Computed values

Calculations on KSbTe₂ [R3m] (in the RbSbTe₂ lattice) with DFT-PBEsol yield a K_0 of 23 GPa.